{"formula": "ZrHf₃Se₈", "sg": "C2/m, No. 12", "case": "biaxially strained by -1% in the (100) plane", "xc": "r2SCAN+rVV10", "directionally averaged hole effective mass (harmonic mean) [mₑ]": 0.261}
{"formula": "PtZrS₂Se₂", "sg": "P2/m, No. 10", "xc": "r²SCAN", "directionally averaged hole effective mass (harmonic mean) [mₑ]": 0.477}
{"formula": "TlAuSnF6", "sg": "P3m1", "xc": "GGA-PBE", "remark": "doubtful", "directionally averaged hole effective mass (harmonic mean) [mₑ]": 4.303}
{"formula": "rutile TiO2", "sg": "P42/mnm", "case": "+1.5% biaxial strain in the (001) plane, other dimensions held", "xc": "GFN1-xTB (tight binding)", "directionally averaged hole effective mass (harmonic mean) [mₑ]": 0.882, "strain energy per atom [meV atom⁻¹]": 3.662, "direction-averaged in-plane stress σip (positive for tension) [GPa]": 4.020, "experiment": "unstrained TiO2 (anatase, I41/amd): hole mass 0.8 m_e"}
{"formula": "Mg2TiGeO6", "sg": "R3", "xc": "GGA-PBEsol", "directionally averaged hole effective mass (harmonic mean) [mₑ]": 1.596}
{"formula": "SnGe₇Se₈", "sg": "Cm, No. 8", "case": "biaxially strained by +2.4% in the (001) plane", "xc": "r2SCAN+rVV10", "directionally averaged hole effective mass (harmonic mean) [mₑ]": 1.553, "strain energy per atom [meV atom⁻¹]": 7.444, "direction-averaged in-plane stress σip (positive for tension) [GPa]": 1.916}
{"formula": "SiGe", "sg": "P2₁/m, No. 11", "case": "biaxially strained by +1% in the (001) plane", "xc": "GGA-PBE", "directionally averaged hole effective mass (harmonic mean) [mₑ]": 0.123, "strain energy per atom [meV atom⁻¹]": 2.297, "direction-averaged in-plane stress σip (positive for tension) [GPa]": 1.702}
{"formula": "antimony selenide", "sg": "Pnma, No. 62", "case": "-0.5% strain applied along the [001] axis", "xc": "PBE+D3(BJ)", "directionally averaged hole effective mass (harmonic mean) [mₑ]": 0.400, "strain energy per atom [meV atom⁻¹]": 0.105, "longitudinal stress in uniaxial tension (+) or compression (−) [GPa]": -0.238}
{"formula": "α-quartz silica", "case": "-1.5% (0001) biaxial strain, out-of-plane dimension fixed", "xc": "r2SCAN+rVV10", "remark": "doubtful", "directionally averaged hole effective mass (harmonic mean) [mₑ]": 3.304}
{"formula": "cristobalite-type boron phosphate", "sg": "I4̄, No. 82", "case": "-0.5% strain applied along the [100] axis", "xc": "GGA-PBE", "remark": "doubtful", "directionally averaged hole effective mass (harmonic mean) [mₑ]": 3.836}
{"formula": "Mg2ZnCdO4", "sg": "P-4m2", "case": "-2% uniaxial strain along [110]", "xc": "GGA-PBEsol", "directionally averaged hole effective mass (harmonic mean) [mₑ]": 0.684, "strain energy per atom [meV atom⁻¹]": 0.703, "longitudinal stress in uniaxial tension (+) or compression (−) [GPa]": -0.910}
{"formula": "rock-salt PbSe", "sg": "Fm-3m", "case": "at 1 GPa", "xc": "r²SCAN", "directionally averaged hole effective mass (harmonic mean) [mₑ]": 0.128, "m.p. [K]": 1429, "experiment": "PbSe (Fm-3m) at ambient pressure: melting point 1065 °C (congruent, liquidus maximum at 50.005 at.% Se); PbSe (halite, Fm-3m) at ambient pressure: hole mass 0.34 m_e"}
{"formula": "Hf₂YKO₆", "sg": "Amm2, No. 38", "case": "lattice fixed to that of KLaHf₂O₆", "xc": "GGA-PBEsol", "directionally averaged hole effective mass (harmonic mean) [mₑ]": 1.611}
{"formula": "Ge₂BiGaS₅", "sg": "P3m1, No. 156", "xc": "SCAN", "directionally averaged hole effective mass (harmonic mean) [mₑ]": 0.394}
{"formula": "SiGe₂N₄", "sg": "P2₁/m, No. 11", "case": "[001], [010] shear strain component = +6.75%", "xc": "GGA-PBEsol", "directionally averaged hole effective mass (harmonic mean) [mₑ]": 1.236, "strain energy per atom [meV atom⁻¹]": 11.98, "shear stress σs [GPa]": 4.766}
{"formula": "GeSi3O8", "sg": "P2/m", "xc": "PW91", "directionally averaged hole effective mass (harmonic mean) [mₑ]": 1.299}
{"formula": "Zn6SSe3Te2", "sg": "P3m1", "xc": "DFT-LDA", "directionally averaged hole effective mass (harmonic mean) [mₑ]": 0.230}
{"formula": "Al₂InN₃", "sg": "Cc, No. 9", "case": "biaxially strained by +0.75% in the (010) plane", "xc": "LAK", "remark": "doubtful", "directionally averaged hole effective mass (harmonic mean) [mₑ]": 0.867}
{"formula": "CsCl-type cesium iodide", "sg": "Pm3̄m, No. 221", "case": "pressurized to 2 GPa", "xc": "GGA-PBE", "directionally averaged hole effective mass (harmonic mean) [mₑ]": 0.825}
{"formula": "ZnCd₃S₂Se₂", "sg": "R3m, No. 160", "case": "biaxially strained by +3% in the (112̄0) plane", "xc": "GGA-PBEsol", "remark": "doubtful: the gap is so narrow that the bands may be inverted", "directionally averaged hole effective mass (harmonic mean) [mₑ]": 0.146}
{"formula": "zirconium titanate", "sg": "Cmmm, No. 65", "case": "biaxially strained by +1% in the (001) plane", "xc": "GGA-PBEsol", "directionally averaged hole effective mass (harmonic mean) [mₑ]": 2.200}
{"formula": "PbHfBa₂O₆", "sg": "P4/mmm, No. 123", "xc": "WC", "remark": "doubtful", "directionally averaged hole effective mass (harmonic mean) [mₑ]": 1.171}
{"formula": "manganese(II) bromide", "sg": "C2/m, No. 12", "case": "biaxially strained by +0.8% in the (001) plane", "xc": "rVV10", "remark": "doubtful", "directionally averaged hole effective mass (harmonic mean) [mₑ]": 1.438}
{"formula": "AlP", "sg": "R-3m", "xc": "DFT-LDA", "remark": "doubtful", "directionally averaged hole effective mass (harmonic mean) [mₑ]": 0.308}
{"formula": "m-hafnium oxide", "case": "+0.8% strain applied along the [010] axis", "xc": "GGA-PBE", "directionally averaged hole effective mass (harmonic mean) [mₑ]": 2.676, "strain energy per atom [meV atom⁻¹]": 0.599, "longitudinal stress in uniaxial tension (+) or compression (−) [GPa]": 2.065}
{"formula": "Al₃Ga₃Fe₂", "sg": "P2/m, No. 10", "xc": "DFT-LDA", "remark": "doubtful: the gap is so narrow that the bands may be inverted", "directionally averaged hole effective mass (harmonic mean) [mₑ]": 1.047}
{"formula": "cubic perovskite potassium niobate", "xc": "GGA-PBE", "remark": "doubtful", "directionally averaged hole effective mass (harmonic mean) [mₑ]": 1.522}
{"formula": "PbGe₃Si₂N₈", "sg": "Pm, No. 6", "case": "-2.4% strain applied along the [010] axis", "xc": "PW91", "remark": "doubtful", "directionally averaged hole effective mass (harmonic mean) [mₑ]": 3.917}
{"formula": "B₂Al₂N₃P", "sg": "Pm, No. 6", "xc": "GGA-PBEsol", "directionally averaged hole effective mass (harmonic mean) [mₑ]": 0.388, "arithmetic mean of the Voigt and Reuss shear moduli [GPa]": 110.1, "VRH Young's modulus [GPa]": 279.7, "isotropic Poisson ratio (VRH)": 0.270, "isotropic aggregate VP [km s⁻¹]": 10.51}
{"formula": "Ge₄S₂SeTe", "sg": "Pmm2, No. 25", "xc": "GGA-PBE", "directionally averaged hole effective mass (harmonic mean) [mₑ]": 0.116}
{"formula": "Sn₂Ni₂ZrHf", "sg": "R3m, No. 160", "case": "-1% strain applied along the [0001] axis", "xc": "DFT-LDA", "directionally averaged hole effective mass (harmonic mean) [mₑ]": 0.581, "strain energy per atom [meV atom⁻¹]": 1.208, "longitudinal stress in uniaxial tension (+) or compression (−) [GPa]": -2.060}
{"formula": "Si₃Ge₃N₈", "sg": "P6̄, No. 174", "xc": "DFT-LDA", "remark": "doubtful", "directionally averaged hole effective mass (harmonic mean) [mₑ]": 1.628}